DFT results

Mg3CdZn4S8 (P3m1) | DFT-r2SCAN | formation enthalpy: -1.21 eV per atom
Rh5Zn (P4/mmm) | DFT-HSE06 | formation enthalpy: -0.12 eV per atom
IrCoGeSi (Pmn21) | optB86b-vdW | formation enthalpy: -0.41 eV per atom
SrSb3 (C2/m) | DFT-r2SCAN | formation enthalpy: -0.54 eV per atom
KRb4CuO2Se (P4/mmm) | MACE-MPA-0 (machine-learned potential) | formation enthalpy: -1.11 eV per atom
MnGa2S2Se2 (P1) | DFT-PBEsol | formation enthalpy: -0.57 eV per atom
Ba2PdCuP2 (P-6m2) | vdW-DF-cx | formation enthalpy: -0.91 eV per atom
InGaAlP3 (P63mc) | DFT-r2SCAN (remark: doubtful: two programs disagree under PBEsol) | formation enthalpy: -0.51 eV per atom
ScGaO3 (R-3) | DFT-PBEsol | formation enthalpy: -2.74 eV per atom
CsK2Ag3C6 (C2/m) | r2SCAN+rVV10 (remark: doubtful: it includes the strain energy of another functional's geometry) | formation enthalpy: 0.34 eV per atom
LiAg2SO4F (P-42m) | DFT-HSE06 | formation enthalpy: -1.33 eV per atom
Ta3Ge4Si2 (C222) | vdW-DF3-opt1 (remark: doubtful: it includes the strain energy of another functional's geometry) | formation enthalpy: -0.31 eV per atom